At the HSE12 level, LaFe$_{2}$Ge$_{2}$ (I4/mmm, tetragonal) (remark: without LO-TO splitting) shows a highest phonon wavenumber at q = 0 (without LO–TO splitting) of 342 cm⁻¹. At the M06-SX level, ordered In$_{0.5}$Ga$_{0.5}$As (P3m1, trigonal) shows a theoretical minimum vertical band gap of 0.514 eV. Experiment gives In0.5Ga0.5As (alloy, F-43m) a band gap of 0.81 eV. According to PBEsol, Cd$_{4}$Se$_{3}$O (Cm, monoclinic) has a Hill-averaged shear modulus G$_{H}$ of 11.41 GPa, a modulus of elasticity (Hill average) of 31.66 GPa, a highest zone-center phonon frequency of the computed cell of 384.0 cm⁻¹, an energy of mixing ΔE$_{mix}$ (reference states: CdSe and CdO, both in space group P63mc) of 74.01 meV/atom, a Poisson's ratio (Voigt–Reuss–Hill average) of 0.388 and a longitudinal wave velocity of the polycrystalline aggregate of 3.241 km s⁻¹. According to PET-OMat-S (machine-learned potential), HgSb2Se2Cl2 (C2/m) (remark: doubtful: it relaxed to a cell whose proportions differ from the given one's by over 8%) has a formation energy of -0.53 eV atom⁻¹.